Computed values

GGA-PBE run on C in R-3 finished: energy relative to the diamond cubic phase = 821.0 meV atom⁻¹
TPSS run on R8 Sn in R-3 (remark: doubtful: it includes the strain energy of another functional's geometry) finished: energy relative to the diamond cubic phase = 36.67 meV atom⁻¹
r²SCAN run on tetragonal Ge in P4_32_12 finished: energy relative to the diamond cubic phase = 178.7 meV atom⁻¹
RPBE run on Si in I4/mmm, started as Immm (remark: doubtful: it includes the strain energy of another functional's geometry) finished: energy relative to the diamond cubic phase = 610.2 meV atom⁻¹